Computed values

| Crystal | Case | Functional | Remark | Result |
|---|---|---|---|---|
| hydroxylated (-111) surface of monoclinic HfO2 with terminal and bridging OH coverages of 2.3 and 2.3 nm⁻², respectively | reaction Hf(NMe2)4 → Hf(NMe2)3* + NMe2* (Hf(NMe2)4 = tetrakis(dimethylamido)hafnium) at a full inhibitor layer of (dimethylamino)trimethylsilane (bound by SiMe3(NMe2) + H* → SiC3H9* + C2H7N; 3.1 per nm²), 1.31 nm² cell | optB88-vdW//r²SCAN+rVV10 | not checked against measurements; from a constrained structure, not a true saddle | apparent activation energy relative to the separated reactants 3.89 eV; reaction barrier from the adsorbed state 4.79 eV; ΔETS = ETS(with inhibitor) − ETS(without inhibitor), best site on each surface 5.98 eV |
| bare W(110) slab | reaction Mo(cht)(CO)3 → Mo(cht)(CO)2* + CO* (Mo(cht)(CO)3 = tricarbonyl(cycloheptatriene)molybdenum) at a full inhibitor layer of ethanol (bound by EtOH → C2H5O* + ½ H2; 6.7 per nm²), 1.48 nm² cell | r²SCAN+rVV10 | not checked against measurements; a higher saddle may lie on the way; other bonds change too; the inhibitors move aside, over an unknown barrier; the top is only an upper limit; the top may be a constrained point on the way into the layer | apparent activation energy relative to the separated reactants 2.74 eV; ΔETS = ETS(with inhibitor) − ETS(without inhibitor), best site on each surface 8.81 eV |
| amorphous SiO2 with 4.1 OH per nm² | reaction Si(OH)(OtBu)3 → C12H27O4Si* + H* (by O-H scission, and then H2O leaves to the gas; Si(OH)(OtBu)3 = tris(tert-butoxy)(hydroxy)silane) at a full inhibitor layer of (dimethylamino)trimethylsilane (bound by SiMe3(NMe2) + H* → SiC3H9* + C2H7N; 2.8 per nm²), 1.45 nm² cell | ωB97M-V//r²SCAN+rVV10 | not checked against measurements; a higher saddle may lie on the way; an unconfirmed saddle; one patch of a glass that a learned potential made; the slab has a lower form | apparent activation energy relative to the separated reactants 1.73 eV; reaction barrier from the adsorbed state 2.56 eV; ΔETS = ETS(with inhibitor) − ETS(without inhibitor), best site on each surface 1.99 eV |
| Ru(0001)-(2×2)-O (0.25 ML, hcp sites) | reaction Hf(NMe2)4 → C8H23HfN4* + H* (by C-H scission, on the surface's metal atoms; Hf(NMe2)4 = tetrakis(dimethylamido)hafnium) at a full inhibitor layer of aniline (bound by aniline → C6H6N* + ½ H2; 4.0 per nm²), less one molecule per cell,, 1.76 nm² cell | r²SCAN+rVV10 | not checked against measurements | apparent activation energy relative to the separated reactants -0.26 eV; reaction barrier from the adsorbed state 0.92 eV; ΔETS = ETS(with inhibitor) − ETS(without inhibitor), best site on each surface 2.28 eV; ΔE, separated reactants → adsorbed products -0.45 eV |